- tetradymite-type Sb$_2$SeTe$_2$, In$_{\mathrm{Sb}}$ defect, 1 in 14: rVV10 energy of substitution -0.32 eV
- magnesium germanium arsenide [I$\bar{4}$2d], Mo$_{\mathrm{Ge}}$ defect, 1 in 8: PET-OMat-S (machine-learned potential) energy of substitution 1.54 eV
- alpha-TiAu, Mo$_{\mathrm{Ti}}$ defect, 1 in 16: r2SCAN+SOC (remark: doubtful: it includes the strain energy of another functional's geometry) energy of substitution 1.32 eV
- In3S4 [I41/amd], Al substituting for In (4-fold site), 1 in 12: MACE-MPA-0 (machine-learned potential) energy of substitution -1.00 eV